Within PBE0-D3(BJ)/SMD//B3LYP-D4, H2O2-induced Ge–Si bond oxidation with F⁻ participation in aqueous medium for a cluster mimicking SiGe (GeH2(OH)-SiH3) (3 additional explicit waters, 1 M preassociated etchant, alternative (not the lowest) path, multistep oxidation) (remark: this method missed its lab check; rough, as a constrained structure stands in for a saddle; ωB97M-V's barriers for Ge and SiGe are far above those from measured etch rates) is found to have a maximum Gibbs energy rise from the reactants or any minimum to a later transition state at 25 °C of 84.6 kJ mol⁻¹.
As_Se in free-standing monolayer 1T-HfSe2 was studied in r²SCAN+rVV10 (remark: depends on the cell's size; one charge is never the lowest in HSE06 (negative U); such values missed their lab check), where its E(+/0) - E_VBM equals -0.28 eV, its E_CBM - E(+/0) equals 1.23 eV and its vacuum-referenced (+1/0) charge transition level equals -6.18 eV.
Y on a Hf site at the (011) twin boundary of monoclinic HfO2 (substituting for Hf 3.0 Å from the boundary plane, charge state -1, 1 solute per 1.13 nm²) was studied in r2SCAN (remark: not checked against measurements; no finite-size charge correction; the two grains differ in potential), where its segregation energy from substitutional solution in the HfO2 bulk (negative when the solute is bound) equals -0.54 eV.
Te-doped Si3Ge (P-4m2, 0.521% of Si sites substituted, 1.9×10²⁰ cm⁻³) (ordered alloy, periodic neutral dopants, 2Si+2Ge neighbor site, undoped r2SCAN lattice parameters, site sym. mm2, w/o SOC) was studied in LAK on r²SCAN geometries (remark: not checked against measurements; another form is close in energy, and other methods may prefer it; the sampled k-points may miss some valleys), where its Fermi energy E_F above the conduction-band minimum (CBM) equals 0.196 eV.